Simulation summary

bare Ru(0001) slab, C atom (bonded to 3 H and C; one of 3 alike) of intact adsorbed tBuCOOH, θ = 0.99 nm⁻² by RPBE ΔSCF on r2SCAN+rVV10 geometries (remark: not checked against measurements; the hole is probably overscreened in this small cell; a charge-transfer final state, so the main line may lie higher) => core-level C 1s binding-energy shift (relative to C bonded to 3 H and C in gaseous tBuCOOH, a mean over 3 such atoms, after adding the adsorbate-free surface's work function) -0.05 eV
non-crystalline In–Ga–Zn oxide with [In]:[Ga]:[Zn] = 5:1:3, Zn atom (bonded to 4 O; 2.71 Å from the defect) at an O vacancy with one H 3.0 Å away (charge -1; as H on metal; the missing O was bonded to 1 Ga and 2 Zn; the metals nearest to the vacant site are Ga at 1.6 Å, Zn at 1.7 Å, Zn at 2.0 Å, Zn at 3.0 Å and Zn at 3.2 Å) by r2SCAN meta-GGA (remark: not checked against measurements; a learned potential made the glass; it may ionize in a larger cell; metals trap two of the electrons, and in HSE06 such forms are almost never as stable as charge +1; without the cell's charged background, about 0.2 eV higher per unit of positive charge; with the core hole its sign may differ) => initial-state zinc 1s core-electron binding energy minus its mean value in the film without defects -0.16 eV, initial-state zinc 1s core-electron binding energy minus that of the same atom without the defect -0.14 eV
gaseous MgPhCl, name: chloro(phenyl)magnesium by PBE0-D3(BJ)//ωB97X-D3(BJ) (remark: not checked against measurements) => VIE 9.04 eV, first adiabatic ionization energy (cation relaxes to a rearranged structure) 8.19 eV, EA (vertical) 0.22 eV, EA_ad 0.89 eV, vertical detachment energy of the anion 1.56 eV
a-InZnO (In:Zn = 1:5), O atom (neighbours Zn at 1.96 Å (which has 5 O), Zn at 2.00 Å (4 O), In at 2.10 Å (5 O), In at 2.35 Å (6 O)), pristine structure from quench run 6, 1 eV line broadening, absolute energy scale set by the measured peak of ZnO by r2SCAN with a full core hole (remark: not checked against measurements; a learned potential made the glass) => cross section at the 1st of 3 maxima in the O K-edge NEXAFS spectrum 0.91 Mb, X-ray absorption cross-section σ at the 2nd of 3 O K-edge peaks 0.66 Mb, O K-edge XAS peak height (absolute cross section, 3rd of 3 peaks) 0.61 Mb
the reaction O2* → 2 O* on Rh(111) precovered with 9.9 CO per nm², 1.01 nm² cell by harmonic transition-state theory on RPBE//rev-vdW-DF2 (remark: any barrier to entering the layer is left out) => base-10 logarithm of the reaction probability per incident gas molecule at 300 °C, if not blocked by the layer -7.1
wurtzite gallium nitride [P63mc], B-Mn pair (B_Ga–Mn_Ga), charge 0, spin 2, about C1 symmetry, nucleus: Ga with 4 N at 1.95 to 1.96 Å, 3.18 Å from the atom with the most spin by r2SCAN on HSE06 geometries => spin-up minus spin-down electron count in the atom's Voronoi cell 0.009 electrons
C-type yttrium oxide, Ca-Si pair (Ca_Y–Si_Y), charge +1, C1 symmetry, local vibrational mode: the highest of 4, mainly a stretch of O-Si by RPBE at r2SCAN's lattice (remark: its lab check passed, but had no case like this) => harmonic wavenumber ν̃ 774 cm^-1
O interstitial in 2:1:2 (In:Ga:Zn) amorphous In-Ga-Zn oxide, where the defect of charge 0 is a peroxide species, first O coordinated to Zn at 1.95 Å and In at 2.14 Å, second to In at 2.17 and 2.34 Å by HSE06 (relaxed in HSE06) (remark: a learned potential made the glass; not checked against measurements, and a related check on crystals missed; one site in one model) => transition level ε(0/−) measured down from the CBM 0.25 eV
HZO (HfZrO4) [Pc], Sr incorporated on the Hf sublattice (Sr_Hf), net magnetization 1 μB (q = -1), 0 μB (q = -2) by DD-r2SCAN (remark: one charge is never the lowest (negative U); such values missed their lab check) => vertical optical emission energy, conduction band to defect, charge -1 before capture 3.24 eV
a shorted capacitor of polar (Pca21) Hf0.5Zr0.5O2 (001) between Ta-ended TaN(111) electrodes, 8 cation planes thick, ordered alloy, rock-salt TaN strained to fit the film, abrupt single-domain model, polarization counted from cubic fluorite, with 1/2 N added for each outermost cation at its top interface, polarized toward the top interface by PBEsol on r2SCAN+rVV10 geometries (remark: not checked against measurements; an electrode reconstructed; the film became distorted at an interface; an electrode reconstructed in the reference capacitor) => Φn(top interface) − Φn(stoichiometric top interface) -0.83 eV
OH-covered a-Ta2O5 with 4.7 OH nm⁻², reaction O-H* + AlCl3 → O-AlCl2* + HCl (first ligand exchange), cell cross-section 1.27 nm² parallel to the surface by transition-state theory on HSE06-D3(BJ)//r2SCAN+rVV10 (remark: r2SCAN+rVV10 missed its lab check on barriers; a higher saddle may lie on the way; one patch of a glass that a learned potential made; other bonds change too) => lg(k/s⁻¹), adsorbed state → TS, at 100 °C -2.1, lg(k/s⁻¹), adsorbed state → TS, at 200 °C 1.1, lg(k/s⁻¹), adsorbed state → TS, at 300 °C 3.2, lg(k/s⁻¹), adsorbed state → TS, at 400 °C 4.7
molybdenum monocarbide (MoC) [P-6m2], Bi diffusion by exchange with a vacancy, C-site species + V_C pair, chemical-potential range cut off by elemental precipitation or spontaneous vacancies, stability against other compounds not imposed by RPBE on r2SCAN geometries (remark: the same calculation in r2SCAN missed its lab check; diffusion in real samples may be far faster) => Ea for diffusion, equilibrium cv, Mo-rich 4.58 eV, Ea for diffusion, equilibrium cv, C-rich 4.95 eV
BAs [F-43m], Cd on B's site at the B core of the 30° Shockley partial, Burgers vector 1/6⟨112⟩, line along ⟨110⟩, glide plane (111), core structure: glide set, with its core atoms paired along the line, one defect per 13.5 Å of line by HSE06 on r2SCAN geometries (remark: not checked against measurements; includes the potential of a charged line, which depends on the cell) => (+1/0) transition level above the bulk valence band maximum for the defect at the dislocation core 0.24 eV, (0/-1) transition level above the bulk valence band maximum for the defect at the dislocation core 0.72 eV
zirconium disilicide (ZrSi2) [Cmcm], free-standing 3.22 nm thick (010) film, 21-atomic-layer slab, Si-terminated on both sides, unrelaxed spacing of 2.14 Å to the subsurface Zr layer by r2SCAN meta-GGA (remark: this method missed its lab check on elements' work functions) => electron work function 5.38 eV
non-crystalline In–Ga–Zn oxide with [In]:[Ga]:[Zn] = 2:3:1, O atom (bonded to 3 In and 1 Zn at 2.01 to 2.17 Å), melt-quench model no. 5, without defects by r2SCAN meta-GGA (remark: such values missed their lab check; a learned potential made the glass) => ¹⁷O quadrupolar coupling constant C_Q 0.91 MHz, quadrupolar asymmetry parameter ηQ 0.66
hydroxylated monoclinic HfO2 (-111) facet with 2.3 terminal OH and 2.3 μ-OH groups per nm², C atom (in a molecule with no bond to the surface; bonded to 3 H and C; one of 2 alike) of intact adsorbed Ru(EtCp)2, θ = 0.76 nm⁻² by PBEsol ΔSCF on r2SCAN+rVV10 geometries (remark: not checked against measurements) => core-level C 1s binding-energy shift (relative to C bonded to 3 H and C in gaseous Ru(EtCp)2) -0.52 eV
amorphous Ga-Zn oxide (Ga:Zn = 1:2), H atom (neighbours Zn at 1.62 Å (which has 3 O), Zn at 1.82 Å (4 O); nearest O at 2.60 and 2.67 Å) at an O vacancy holding one H (charge -1; as H on metal; the missing O was bonded to 4 Zn; nearest metals Zn at 1.8 Å, Zn at 1.8 Å, Zn at 2.0 Å, Zn at 2.2 Å and Ga at 3.1 Å) by r2SCAN meta-GGA (remark: such values missed their lab check, which had only other elements; a learned potential made the glass; it may ionize in a larger cell; metals trap two of the electrons, and in HSE06 such forms are almost never as stable as charge +1) => ²H quadrupole coupling constant C_Q 0.067 MHz, quadrupolar asymmetry parameter ηQ 0.12
AlN [P63mc], cleavage on the (10-11) plane, wurtzite structure, cut between atomic planes 0.39 Å apart, with Al outermost on both sides by r2SCAN meta-GGA (remark: on a k-mesh that may miss the band edges) => calculated bandgap at a rigid opening displacement of 1.4 Å 0.95 eV, calculated bandgap at a rigid opening displacement of 1.9 Å 0.00 eV, calculated bandgap at a rigid opening displacement of 2.6 Å 0.00 eV, calculated bandgap at a rigid opening displacement of 3.6 Å 0.00 eV
low-cristobalite SiO2 (101) facet terminated by single silanols at 4.9/nm², C atom (in C10H24N3O3W; bonded to N and 3 C; one of 2 alike) of the adsorbed product of the step O-W(NtBu)2(NMe2)* + O3 → O-W(NtBu)2(NMeCH2-OOOH)* (earlier: W(NtBu)2(NMe2)2 binds at O-H and loses NMe2 as HNMe2), θ = 0.61 nm⁻² by HSE06 ΔSCF on r2SCAN+rVV10 geometries (remark: not checked against measurements; the product may have lower forms) => core-level C 1s binding-energy shift (relative to C bonded to N and 3 C in gaseous W(NtBu)2(NMe2)2) 0.36 eV
CC(O)CHC(O)O adsorbed on the Pt (111) facet by rev-vdW-DF2 (remark: this method missed its lab check) => formation energy referenced to gas-phase CH4, H2O and H2 6.95 eV
pseudomorphic Si0.5Ge0.5 on Si(001), Ge atom (bonded to 4 Si at 2.40 to 2.60 Å; 3.6 Å from the defect's centre; 0.9 Å into the Si0.5Ge0.5 from the interface) at a Si vacancy (charge -2; 3.5 Å into the Si0.5Ge0.5 from the interface) in a stack by r2SCAN ΔSCF on HSE06 geometries (remark: atoms' shifts narrowly missed their lab check; one small model of the interface) => Ge 2p core-level shift relative to the same atom in the defect-free structure -0.83 eV
GeO2 in the amorphous state, reaction Ge-O + CH3OH → Ge-OCH3 + H-O of one molecule with one Ge-O bond, attack on the Ge of an GeO4 unit at one 1.75 Å bond chosen for a low saddle point, leaving O shared by 2 Ge with a bridging angle of 113° by rev-vdW-DF2 on r2SCAN+rVV10 geometries (remark: the same calculation in r2SCAN+rVV10 missed its lab check on reaction energies; a learned potential made the glass; the attacked bond doesn't fully break) => energy of the product minus that of the free molecule plus the empty glass -0.66 eV
wurtzite ZnO [P63mc], Ag on Zn's site next to interstitial Li, in its lowest form at each charge by HSE06 hybrid DFT (remark: not checked against measurements) => ΔE^f (q = 0, hydrostatic, ΔV/V0 = -1.5%) 164 meV, ΔE^f (q = 0, hydrostatic, ΔV/V0 = +1.5%) -162 meV, change in defect formation energy at -2% biaxial strain in the (001) plane for charge state 0 168 meV, change in defect formation energy at +2% biaxial strain in the (001) plane for charge state 0 -198 meV, change in defect formation energy at -1% strain under uniaxial stress along [100] for charge state 0, most favorable orientation 22 meV, change in defect formation energy at +1% strain under uniaxial stress along [100] for charge state 0, most favorable orientation -33 meV
magnesium oxide (MgO) [Fm-3m], Cu interstitial (Cu_i), charge state +2, 1 unpaired electron, free-carrier scattering neglected by r2SCAN + T-matrix and Boltzmann transport (remark: this method missed its lab check on dopants that give free carriers; the defect's scattering is probably a little low; leaves out scattering by the defect's spin or reorientation; may not be converged in the phonon mesh) => n_defect for a 10% reduction in κL at 300 K 9.2e+18 cm⁻³, n_defect for a 50% reduction in κL at 300 K 1.3e+20 cm⁻³
bulk SrF2 [Fm-3m], etch reaction SrF2(s) + 2 HBr(g) → SrBr2(g) + 2 HF(g) by ωB97M-V//r2SCAN+rVV10 (remark: only r2SCAN+rVV10 has a lab check's verdict) => overall energy of reaction per atom etched 3.75 eV
fifth intermediate in the aqueous cleavage of the Si-N bond of Si(SiH3)2(NH2)-NHSiH3 (a cluster model of silicon-rich nitride) by water (helped by H3PO4), 3 further explicit waters, etchant at 1 mol/L, associative path; at this point: adduct by B3LYP-D4/C-PCM => silicon–nitrogen separation along the bond to the leaving group 2.204 angstrom, Si–O distance to the incoming group 1.657 angstrom, ∠(new ligand–central atom–leaving group) 86 degrees
beta-silicon nitride, Mg-P pair (Mg_Si–P_Si), lowest-energy configuration for each charge state by r2SCAN meta-GGA (remark: not checked against measurements) => transition level ε(0/−) measured from the VBM 0.41 eV, rate of change with pressure of ET − EV for the (0/-1) level 0 meV/GPa, pressure coefficient of EC − ε(0/-1) 14 meV/GPa
reaction Ru(tmm)(CO)3* → Ru(CH2C(CH)CH2)(CO)3* + H* on Al-terminated RuAl(100) precovered with 16.1 H per nm², 1.61 nm² cell, tmm: trimethylenemethane by r2SCAN+rVV10//rev-vdW-DF2 (remark: the same calculation in rev-vdW-DF2 missed its lab check on clean surfaces' barriers) => energy barrier for the surface reaction from the adsorbed initial state 1.76 eV, ΔETS relative to the clean surface (gas-phase reference for both) -0.90 eV
hexagonal lanthanum oxide, Cu incorporated on the La sublattice (Cu_La), net magnetization 1 μB (q = +1), 0 μB (q = 0) by HISS (remark: it has rearranged away from the named sites; the same atoms are lower as another defect; the host also self-traps holes; such barriers missed their lab check, and real ones can be far lower) => Marcus-theory energy barrier to hole capture, initial charge 0 0.00 eV
[TeO(C3H3O4)2(OH)3]− in water, octahedral, singlet, ligand bound by 2 carboxyl O, protonated at carboxyl O ×2; ligand, in any protonation state: malonate by ωB97M-V/SMD//B3LYP-D4 with no outer waters => intrinsic atomic orbital (IAO) charge of the Te atom 2.76 e, mean intrinsic atomic orbital charge per malonate ligand -0.58 e, mean IAO charge of the hydroxo ligands -0.50 e, O(oxo) IAO charge -1.11 e, max q_IAO(H) 0.434 e
gaseous Fe(CO)3(OH2), name: aquatricarbonyliron by G0W0@ωB97X-D3(BJ)//ωB97X-D3(BJ) (remark: not checked against measurements) => electron binding energy of occupied level 1, numbered downward from the highest with degenerate levels taken together 6.9 eV, electron binding energy of occupied level 2, numbered downward from the highest with degenerate levels taken together 7.1 eV, electron binding energy of occupied level 3, numbered downward from the highest with degenerate levels taken together 7.6 eV, electron binding energy of occupied level 4, numbered downward from the highest with degenerate levels taken together 8.2 eV, electron binding energy of occupied level 5, numbered downward from the highest with degenerate levels taken together 8.5 eV, electron binding energy of occupied level 6, numbered downward from the highest with degenerate levels taken together 13.8 eV
the aqueous cleavage of the Ta-O bond of TaO(OH)2-OTaO(OH)2 (a cluster model of Ta2O5) by HF2⁻, 4 further explicit waters, etchant at 1 mol/L, a path on which the metal first binds the new group by ωB97M-V/SMD//B3LYP-D4 (remark: this method missed its lab check; includes the metal's uptake of water; the metal may hold too few waters; forms with a further bridge, which can be much lower, were left out) => TS4 electronic energy relative to infinitely separated reactants (Ta-O bond scission) -181.3 kJ mol⁻¹, electronic energy of the post-reaction complex with respect to the separated reactants -203.7 kJ mol⁻¹